Computed values

γ-Ca2SiO4 (Pnma), (010) surface by r2SCAN+rVV10 (remark: from the mean of two faces 0.4 eV apart; about 0.3 eV more on a face of like energy) => semilocal ionisation energy 5.26 eV, semilocal electron affinity 0.52 eV